DFT results

According to HSEsol, MnGe2 (C2/m) has a magnetization M of 0.3 μB/atom. According to PBEsol, BaOsFeO6 (P-31m, #162) has a density of states within about 0.4 eV of the Fermi energy of 0.440 states/eV per atom, a spin polarisation in the vicinity of the Fermi level of -28.73 %, a maximum spin magnetic moment on a single atom of 2.168 Bohr magnetons and a relative energy vs. P312 ordering of 87.32 meV atom⁻¹. At the r2SCAN level, SnZn4Se5 (I4/mmm) shows a density ρ of 6.282 g/cm3, a ⟨d_NN⟩ of 2.620 Å, a cell parameter a of 3.895 Å, a lattice parameter c of 27.01 Å and a mean Sn-site bond distance (CN = 6) of 2.785 Å. At the SevenNet-l3i5 (machine-learned potential) level, W5Co (Cmmm, #65) shows an average volume per atom of 16 Å³ per atom.